Computed values

Si migration along the O-Si⁴⁺-O path at the Si(110)/SiO₂ interface (model B, around site 28, Si-O-Si angles 152° and 157°); HSE06 hybrid DFT; migration barrier: 0.88 eV
O hopping along Si⁴⁺-O-Si⁴⁺ in amorphous SiO2, model A (across 1: Si-O-Si 119°); HSE06 (VASP, on relaxed structures, arrangements: 3, test path: True); migration barrier: 1.36 eV
B diffusion step along O-Si⁴⁺-O (site 126, θ(Si-O-Si) = 162°, 131°) in an amorphous SiO₂ network with a V_O defect; HSE06 (VASP, on a learned potential's structure, mesh: 2); migration barrier: 2.14 eV
phosphorus diffusing along Si³⁺–O–Si⁴⁺ bridge 19 (bond angle 143°) in SiO₂/Si(110) interface model A strained by +3.0%; HSE06 (VASP, on relaxed structures, test path: True); migration barrier: 0.76 eV